Crystal	Symmetry	Theory	Result
orthorhombic Mg4PdGa3	Pmm2	DFT (r2SCAN)	N_4d(EF) of Pd in states/(eV·Pd atom) 0.16; N_4s(EF) of Ga in states/(eV·Ga atom) 0.068; N_4p(EF) of Ga in states/(eV·Ga atom) 0.45
MgZn2-type BaMg2	-	DFT (r2SCAN)	unscreened Drude ħω_p 2.92 eV; minimum unscreened plasma energy over polarizations 1.96 eV; energy of the lowest plasmon mode 8.78 eV; plasmonic figure of merit −ε′/ε″ at 633 nm 1.0; absorptance averaged over the solar spectrum in the opaque limit 32 %; fraction of daylight transmitted by a 10-nm-thick film 39 %